Computed values

Crystal & Space group & Case & Theory & Remark & Result \\
\hline
NbAu2 & Cmcm & (001) face, 9.6 Å film & SOGGA & doubtful: it includes the strain energy of another functional's geometry & surface energy 1.39 J m⁻² \\
K2PtTe2 & Immm & - & PET-OMAD-S (machine-learned potential) & - & V/N 31.8 A^3/atom \\
BaMgCu2 & R-3m & (11-20) face, 9.0 Å film & DFT-LDA & - & electronic density of states near the Fermi level (within about 0.2 eV) 0.591 states/eV per atom \\
LiRuO3 & R-3c & - & PBEsol+DMFT & - & largest persistent d-electron local moment in the paramagnet 0.808 μB; largest instantaneous d-shell moment m_inst 1.851 μB \\